Computed values

## appearance of H⁺ from gaseous AlHBr under electron impact (co-products: AlBr + 2 e⁻)
CCSD(T)//ωB97X-D3(BJ) results
remark: not checked against measurements
0 K thermochemical threshold energy: 15.10 eV